Calculated properties

* α-quartz silica, carbon–germanium defect pair (C_Si–Ge_Si), charge +1, spin 1/2, about C1 symmetry, nucleus: O with 2 Si at 1.60 to 1.62 Å, 2.57 Å from the atom with the most spin: PBEsol on HSE06 geometries isotropic ¹⁷O hyperfine coupling a -0.23 MHz, axial ¹⁷O hyperfine coupling b (A∥ = a + 2b) -16.6 MHz, quadrupole coupling eQVzz/h of ¹⁷O -4.60 MHz, net spin on the atom (in its Voronoi cell) 0.097 electrons
* alpha-Al2O3 in R-3c, Mg on Al's site, charge +1, spin 1, about C1 symmetry, nucleus: O with 4 Al at 1.88 to 2.04 Å, 6.87 Å from the atom with the most spin: HSE06 isotropic ¹⁷O hyperfine coupling a -11.7 MHz, axial ¹⁷O hyperfine coupling b (A∥ = a + 2b) -15.5 MHz, quadrupole coupling eQVzz/h of ¹⁷O -1.34 MHz, field-gradient asymmetry η 0.88, net spin on the atom (in its Voronoi cell) 0.181 electrons, net s spin on the atom (in its PAW sphere) 0.004 electrons
* monoclinic hafnium oxide in P2₁/c, hafnium-site copper (Cu_Hf), charge -1, spin 1, about C1 symmetry, nucleus: O with 1 Cu at 2.12 Å and 3 Hf at 2.13 to 2.23 Å, 2.12 Å from the atom with the most spin: PBEsol on HSE06 geometries (remark: the ground state is unsure) isotropic ¹⁷O hyperfine coupling a -20.1 MHz, axial ¹⁷O hyperfine coupling b (A∥ = a + 2b) -9.18 MHz, quadrupole coupling eQVzz/h of ¹⁷O -2.97 MHz, net spin on the atom (in its Voronoi cell) 0.113 electrons
* beta-gallium oxide in C2/m, gallium-site iron (Fe_Ga), charge 0, spin 5/2, on the Ga site with 6 O at a mean 2.00 Å, about Cs symmetry, nucleus: O with 2 Ga at 1.83 to 1.95 Å and 1 Fe at 1.96 Å, 1.96 Å from the atom with the most spin, mean of 2 alike: PBEsol on HSE06 geometries isotropic ¹⁷O hyperfine coupling a -13.3 MHz, axial ¹⁷O hyperfine coupling b (A∥ = a + 2b) -2.13 MHz, quadrupole coupling eQVzz/h of ¹⁷O 3.97 MHz, net spin on the atom (in its Voronoi cell) 0.177 electrons